DFT (PBEsol) predicts that the orthorhombic antipolar polymorph of Hf0.5Zr0.5O2 with Pbca symmetry (epitaxially strained to the (101) plane of the polar phase at +1% biaxial strain, in its own lowest-energy orientation, single Hf16Zr16O64 SQS) (remark: not checked against measurements) has an energy referenced to the polar Pca21 film of -10.2 meV per formula unit.

HSE06 ΔSCF on r²SCAN+rVV10 geometries predicts that a surface Hf atom (bonded to 6 O, and to O of the adsorbate; 3.1 Å below the adsorbate-free surface's top heavy atom) beside intact adsorbed SOCl2 on amorphous HfO2 surface at a coverage of 6.7 OH per nm² (surface coverage 0.84 nm⁻²) (remark: its lab check passed, but had no case like this; one small patch, and a learned potential made the glass; its calibration, in a metal, may not carry over; at best metastable, as a reacted form is lower; less sure for a transition metal in a compound) has a binding energy Eb of the hafnium 4f7/2 level with respect to the vacuum level of the surface without adsorbates (calibrated to one measured line) of 20.93 eV.

r²SCAN+rVV10 predicts that the reaction Ge-S + H2 → Ge-H + H-S of one molecule with one Ge-S bond in GeS2 in non-crystalline form (at the saddle point for one 2.33 Å bond chosen for a low-lying saddle, Ge under attack bound to 4 S, departing S bound to 3 Ge at 76° and 81° from the bond) (remark: a learned potential made the glass; a higher saddle may lie on the way) has a q_Bader(attacked Ge) of 1.38 e, a partial charge (Bader) on the leaving S of -0.72 e, a partial charge (Bader) on the attacking H of the molecule of -0.17 e and a Bader charge of the transferred hydrogen of 0.17 e.

PBEsol on HSE06 geometries predicts that the complex formed by an interstitial H atom and substitutional O on the P site in gallium phosphide (charge +1, spin 1/2, about Cs symmetry, nucleus: P with 4 Ga at 2.35 to 2.36 Å, 5.82 Å from the atom with the most spin, mean of 2 alike) (remark: this charge is never the stable one) has a Voronoi atomic spin population ρ of 0.018 electrons.

r²SCAN + transition-state theory predicts that oxygen vacancy in 10:1:1 amorphous In-Ga-Zn oxide (In:Ga:Zn cation ratio) (sample #7, 177 atoms) (remark: a learned potential made the glass; not checked against measurements; the highest saddle's energy is only estimated; corrected for the glass's own relaxation) has a log10 of the defect diffusion coefficient in cm²/s at 200 °C, with the Fermi level at the CBM and trapping at charge 0 of -14.6.

r²SCAN+rVV10 predicts that ZrCl4 on fluorinated α-Al2O3(1-102) (8.2 terminal and 8.2 bridging F per nm²) (associative (non-dissociative) adsorption at 0.82 nm⁻²) (remark: partly dissociated, with a bond stretched by over 18%; the surface is metastable, as it has a lower form; a bond of the surface opens) has a deformation energy of the surface of 1.97 eV, an adsorbate deformation energy of 2.36 eV, an E_int between the deformed adsorbate and surface of -6.25 eV, a change in nonlocal dispersion energy on adsorption of -0.42 eV, a ΔZPE of adsorption of 0.04 eV and a maximum harmonic frequency of the adsorbate of 488 cm^-1.

DD-RSH-CAM predicts that substitutional Mo on the Ta site in Aurivillius-phase strontium bismuth tantalate [Cmc21, #36] (remark: less sure for a partly filled d or f shell) has a (1+/0) thermodynamic transition level above the valence band edge of 2.64 eV, a (1+/0) thermodynamic transition level below the conduction band edge of 1.79 eV, a (0/1−) thermodynamic transition level above the valence band edge of 3.37 eV and a (0/1−) thermodynamic transition level below the conduction band edge of 1.06 eV.

r²SCAN+rVV10 predicts that the etch step *TaF4 + *F → TaF5(g) (the Ta is an adatom, and takes F from the terrace) on Ta(110) with a terrace F density of 0.8 per nm² (A = 1.23 nm² per surface cell) (remark: other bonds change too) has a tantalum-fluorine distance in the transition-state geometry, for the bond that forms of 2.25 angstrom, a length of the shortest of 3 scissile Ta-F bonds in the transition-state geometry of 2.28 angstrom, a length of the longest of 3 scissile Ta-F bonds in the transition-state geometry of 4.02 angstrom and a lower bound on the imaginary frequency of the transition state of 30 cm^-1.

r2SCAN meta-GGA predicts that an O atom (neighbours Ga at 1.86 Å (which has 4 O), Ga at 1.90 Å (5 O), Ga at 2.02 Å (6 O)) in am-Ga2O3 (sample 8, generated by quenching, no defect introduced) (remark: not checked against measurements; a learned potential made the glass) has an initial-state O 1s core-level binding energy shift relative to the O average in the defect-free film of 0.05 eV.

harmonic transition-state theory on rev-vdW-DF2 predicts that the reaction Rh(acac)(cod)* → Rh(acac)* + cod* on Rh(111) precovered with 1.3 acac per nm² (1.57 nm² cell, acac: acetylacetonate, cod: 1,5-cyclooctadiene) (remark: this method missed its lab check on clean surfaces' barriers; may be too fast, as any rise to the separated fragments isn't counted) has a base-10 logarithm of the forward reaction rate constant in s⁻¹ at 200 °C of -9.7, a base-10 logarithm of the forward reaction rate constant in s⁻¹ at 300 °C of -5.4, a base-10 logarithm of the forward reaction rate constant in s⁻¹ at 400 °C of -2.4 and a log10 γ (reaction probability per gas-phase collision with the surface, no blocking by the layer, 300 °C) of -5.1.

DD-PBE0 + transition-state theory with r²SCAN prefactors gives hydrogen interstitial (H_i) in amorphous In-Ge oxide with In:Ge = 5:1 (sample #1, 155 atoms) (remark: a learned potential made the glass; the activation energy is too high, to judge by measurements on In-Ga-Zn oxides) an activation energy for defect diffusion (charge +1, 100–400 °C) of 0.78 eV and a log10 D0 (cm²/s), q = +1, 100–400 °C of -2.2.

HSE06 hybrid DFT predicts that the complex formed by substitutional Zn on the Ga site and substitutional Mn on the Ga site in gallium nitride (charge -1, spin 2, about Cs symmetry, nucleus: Ga with 4 N at 1.91 to 1.96 Å, 3.17 Å from the atom with the most spin, mean of 2 alike) has a ⁶⁹Ga quadrupole coupling constant of -7.85 MHz, a η_EFG of 0.43, a Voronoi atomic spin population ρ of 0.013 electrons, a s-orbital spin population in the atom's PAW sphere of 0.005 electrons and an integrated p spin density inside the atomic PAW sphere of 0.010 electrons.